Simulation summary

formula; case; method; remark; O 1s binding energy shift without final-state effects, relative to the O average in the defect-free film [eV]; initial-state O 1s core-level binding energy shift relative to the same atom in the defect-free structure [eV]
a-InGaZnO4 at a low density of 5.24 g/cm³; "O atom (bonded to 3 In; 3.08 Å from the defect) at interstitial H (charge -1; as H on metal; nearest metals In at 1.8 Å, Zn at 2.0 Å, Zn at 2.4 Å, Zn at 2.5 Å and In at 3.2 Å)"; r²SCAN; "not checked against measurements; a learned potential made the glass; usually not the lowest form at this charge; without the cell's charged background, about 0.2 eV higher per unit of positive charge; with the core hole its sign may differ"; -0.34; -0.34